Calculations on ZnLa2 [Cmcm] with DFT-HSE06 (remark: without LO-TO splitting) yield a highest phonon wavenumber at q = 0 (without LO–TO splitting) of 124 cm-1.